Relaxed structures from a DFT study of the ligand transfer F* + B(NMe2)3 → NMe2* + BF(NMe2)2, which hands NMe2 to a top Zn atom (originally bonded to 4 F and 1 O) on fluorinated wurtzite ZnO(10-10), with 11.9 F per nm²

They can include metastable forms and reference structures, such as a clean host or a free molecule. Learned potentials proposed many of the starting structures, and made any amorphous part.

A slab (C2F31H6NO48Zn64), relaxed in r2SCAN+rVV10 with the first 72 atoms held:
152
Lattice="12.232 0 0 -5.4269 10.9622 0 0 0 30" pbc="T T F"
F 7.604 2.604 6
F 3.189 5.344 6
F -1.225 8.085 6
F 6.592 10.825 6
F 5.708 0.108 6.566
F 1.293 2.848 6.566
F 9.11 5.589 6.566
F 4.696 8.329 6.566
Zn 0.763 1.065 7.164
Zn 8.58 3.806 7.164
Zn 4.166 6.546 7.164
Zn -0.249 9.287 7.164
Zn 6.806 1.475 7.353
Zn 2.391 4.216 7.353
Zn -2.023 6.957 7.353
Zn 5.794 9.697 7.353
O 2.419 0.333 7.753
O 10.237 3.073 7.753
O 5.822 5.814 7.753
O 1.407 8.554 7.753
F 8.484 0.379 7.923
F 4.069 3.119 7.923
F -0.345 5.86 7.923
F 7.472 8.6 7.923
O 11.643 0.29 8.563
Zn 10.093 1.431 8.645
O 7.228 3.031 8.563
Zn 5.678 4.171 8.645
O 2.813 5.771 8.563
Zn 1.264 6.912 8.645
O -1.601 8.512 8.563
Zn -3.151 9.652 8.645
Zn 3.641 1.34 8.679
Zn -0.774 4.081 8.679
Zn 7.043 6.822 8.679
Zn 2.629 9.562 8.679
F 5.519 0.695 8.988
F 1.105 3.436 8.988
F 8.922 6.176 8.988
F 4.507 8.917 8.988
Zn 12.2 0.006 10.413
Zn 7.785 2.747 10.413
Zn 3.371 5.487 10.413
Zn -1.044 8.228 10.413
O 9.46 1.704 10.505
O 5.045 4.444 10.505
O 0.63 7.185 10.505
O -3.784 9.925 10.505
O 3.331 1.725 10.573
O -1.083 4.466 10.573
O 6.734 7.206 10.573
O 2.319 9.947 10.573
Zn 6.114 0.017 10.766
Zn 1.699 2.757 10.766
Zn -2.716 5.498 10.766
Zn 5.102 8.238 10.766
Zn 9.171 0.023 11.44
Zn 10.832 2.724 11.447
Zn 4.756 2.763 11.44
Zn 0.342 5.504 11.44
Zn 6.417 5.465 11.447
Zn -4.073 8.244 11.44
Zn 2.002 8.205 11.447
Zn -2.412 10.946 11.447
O 0.27 1.677 11.48
O 6.446 1.766 11.519
O 8.087 4.417 11.48
O 2.031 4.507 11.519
O -2.384 7.247 11.519
O 3.673 7.158 11.48
O -0.742 9.898 11.48
O 5.433 9.988 11.519
O 2.478 0.295 13.342
O 8.666 0.389 13.306
Zn 0.796 1.33 13.348
O 10.302 3.039 13.344
O 4.248 3.127 13.308
Zn 8.616 4.07 13.348
O 5.889 5.778 13.342
O -0.166 5.869 13.304
Zn 4.204 6.809 13.345
O 1.471 8.52 13.337
O 7.65 8.606 13.311
Zn -0.215 9.548 13.347
Zn 6.986 1.406 13.375
Zn 2.57 4.146 13.374
Zn -1.841 6.892 13.377
Zn 5.972 9.626 13.377
Zn 3.915 1.375 14.051
Zn -0.501 4.126 14.06
Zn 7.325 6.854 14.061
Zn 2.9 9.6 14.052
O 5.551 0.339 14.213
O 1.134 3.081 14.217
O 8.962 5.817 14.222
O 4.535 8.56 14.221
O 11.674 0.333 14.333
O 7.263 3.073 14.334
O 2.849 5.814 14.327
O -1.57 8.56 14.334
Zn 9.997 1.37 14.416
Zn 5.586 4.107 14.412
Zn 1.168 6.851 14.419
Zn -3.246 9.589 14.42
F 3.315 2.04 15.834
F 6.716 7.521 15.839
F 2.317 10.301 15.824
F -1.07 4.784 15.853
Zn 1.427 2.71 16.111
Zn 9.282 5.436 16.12
Zn 4.823 8.179 16.115
Zn 0.434 10.919 16.109
Zn 0.072 0.057 16.184
Zn 7.898 2.8 16.188
Zn 3.471 5.539 16.175
Zn -0.899 8.276 16.179
O 9.446 1.656 16.267
O 5.023 4.394 16.258
O 0.626 7.13 16.25
O -3.808 9.873 16.27
F 6.279 1.739 16.885
F 1.877 4.468 16.906
F -2.533 7.217 16.886
F 5.275 9.951 16.881
O 0.237 1.697 17.077
O 8.039 4.456 17.056
O 3.65 7.164 17.097
O -0.792 9.934 17.057
Zn 9.028 0.09 17.458
Zn 4.606 2.834 17.453
Zn 0.201 5.596 17.533
Zn 8.025 8.305 17.461
Zn 6.376 5.18 17.633
Zn -2.453 10.663 17.631
Zn 10.798 2.418 17.652
Zn 1.997 7.827 17.786
F 3.515 1.472 18.267
F -0.948 4.182 18.276
F 6.931 6.947 18.271
F 2.533 9.682 18.253
F 9.835 1.204 18.825
F 5.396 3.978 18.813
F -3.354 9.406 18.816
N 0.925 6.717 19.011
H -0.739 8.037 19.034
H 2.548 5.432 19.461
C -0.142 7.44 19.728
C 1.734 5.95 19.973
H -0.809 6.741 20.246
H 1.121 5.205 20.492
H 0.281 8.123 20.473
H 2.174 6.612 20.727
